Computed values

When an O atom (bonded to 2 In and 1 Zn; 3.66 Å from the defect) at an O vacancy (charge +2; the missing O was bonded to 1 Ga and 3 Zn; nearest metals Ga at 2.3 Å, Zn at 2.6 Å, Zn at 3.1 Å, Zn at 3.5 Å and Ga at 3.6 Å) in amorphous InGaZnO4 of low density (5.53 g/cm³) is calculated with DFT-r2SCAN (remark: such values missed their lab check; a learned potential made the glass), the NQCC C_Q for ¹⁷O is 3.02 MHz and the η (EFG) is 0.31.
When an O atom (neighbours Zn at 1.91 Å (which has 4 O), In at 2.15 Å (5 O), In at 2.35 Å (6 O), In at 2.43 Å (6 O); 2.79 Å from the defect) at an O vacancy (charge +2; the missing O was bonded to 2 In and 2 Zn; nearest metals Zn at 1.9 Å, In at 2.2 Å, In at 2.3 Å, Zn at 2.6 Å and Ga at 3.2 Å) in amorphous In-Ga-Zn oxide (In:Ga:Zn = 5:1:6) is calculated with LAK on r2SCAN geometries (remark: such values missed their lab check; a learned potential made the glass; the sign means little, as η is near 1), the NQCC C_Q for ¹⁷O is 3.03 MHz and the η (EFG) is 0.86.
We ran DFT-r2SCAN on an O atom (bonded to 2 Ga and 2 Zn; 2.98 Å from the defect) at an O vacancy holding one H (charge -1; as H on metal; the missing O was bonded to 3 In and 1 Ga; nearest metals Ga at 1.6 Å, In at 2.2 Å, In at 2.4 Å, In at 2.5 Å and Ga at 3.4 Å) in amorphous In-Ga-Zn oxide (In:Ga:Zn = 2:1:2) (remark: such values missed their lab check; a learned potential made the glass; the structure isn't a minimum in HSE06; it may ionize in a larger cell; metals trap two of the electrons, and in HSE06 such forms are almost never as stable as charge +1) and found that its NQCC C_Q for ¹⁷O is 2.43 MHz and its η (EFG) is 0.22.
When an O atom (bonded to 3 In and 1 Zn at 2.13 to 2.21 Å) in amorphous In-Zn oxide (In:Zn = 1:2) (defect-free, quenched sample 1) is calculated with r2SCAN with semicore states (remark: such values missed their lab check; a learned potential made the glass), the NQCC C_Q for ¹⁷O is 2.39 MHz.